r²SCAN+rVV10 predicts that Cu$_3$AlP$_2$ (Pmm2) has an E$_f$ of -0.3 eV/atom.